Calculated properties

r2SCAN gives Cs2K4IBr5 (Cmmm) a mean distance from I to its 6 nearest neighbours of 3.556 Å.